Simulation summary

lithium metaplumbate (Li2PbO3) (C2/c) was studied in DFT-r2SCAN, where its crystallographic density Dx equals 6.88 g/cm³, its energy relative to competing phases equals 9 meV per atom and its cohesive energy (E_coh) equals 3.99 eV/atom.
Within DFT-r2SCAN, La3ScO6 (Ia-3) is found to have a crystallographic density Dx of 5.57 g/cm³ and a cohesive energy (E_coh) of 6.93 eV/atom.
Measurements on Cu4O3 (I41/amd) find a density of 6.04 g/cm³ (paramelaconite, tetragonal). Cu4O3 (I41/amd) was studied in DFT-PBEsol, where its crystallographic density Dx equals 6.12 g/cm³, its energy relative to competing phases equals 24 meV per atom and its density of states at the Fermi level equals 0.17 per eV per atom.
IrTe7Se32 (P1) was studied in r2SCAN+rVV10, where its crystallographic density Dx equals 4.98 g/cm³, its energy relative to competing phases equals 129 meV per atom and its cohesive energy (E_coh) equals 2.69 eV/atom.
Experiment gives EuO (Fm-3m) a density of 8.16 g/cm³ (cubic, theoretical density). rock-salt europium(II) oxide was studied in DFT-r2SCAN, where its crystallographic density Dx equals 8.68 g/cm³, its energy relative to competing phases equals -105 meV per atom, its cohesive energy (E_coh) equals 5.54 eV/atom and its density of states at the Fermi level equals 0.47 per eV per atom.
Mg3Zn11 (Immm) was studied in DFT-r2SCAN, where its crystallographic density Dx equals 5.93 g/cm³, its energy relative to competing phases equals 60 meV per atom, its cohesive energy (E_coh) equals 1.57 eV/atom and its density of states at the Fermi level equals 0.26 per eV per atom.
Within r2SCAN+rVV10, Zn3Al2Se6 (C2) is found to have a crystallographic density Dx of 4.70 g/cm³, an energy relative to competing phases of 18 meV per atom and a cohesive energy (E_coh) of 3.51 eV/atom.
Zn15TlSi16As16P16 (C2) was studied in r2SCANh, where its crystallographic density Dx equals 4.26 g/cm³ and its energy relative to competing phases equals 35 meV per atom.
Within DFT-r2SCAN, Na2Sn2Ge2O7 (P-3) is found to have a crystallographic density Dx of 4.62 g/cm³, an energy relative to competing phases of -7 meV per atom and a cohesive energy (E_coh) of 4.53 eV/atom.
Ba3Bi2RuO9 (P-3c1) was studied in DFT-r2SCAN, where its crystallographic density Dx equals 7.58 g/cm³, its energy relative to competing phases equals 20 meV per atom, its cohesive energy (E_coh) equals 4.84 eV/atom and its density of states at the Fermi level equals 0.13 per eV per atom.
Zr2TaC2 (C2/c) was studied in DFT-r2SCAN, where its crystallographic density Dx equals 8.71 g/cm³, its cohesive energy (E_coh) equals 7.73 eV/atom and its density of states at the Fermi level equals 0.32 per eV per atom.
When BaMoO3 (cubic perovskite, Pm-3m) is measured, the density is 7.08 g/cm³ (theoretical density). Within DFT-r2SCAN, cubic perovskite BaMoO3 (Pm-3m) (spin-restricted) is found to have a crystallographic density Dx of 7.09 g/cm³, a cohesive energy (E_coh) of 5.86 eV/atom and a density of states at the Fermi level of 0.378 per eV per atom.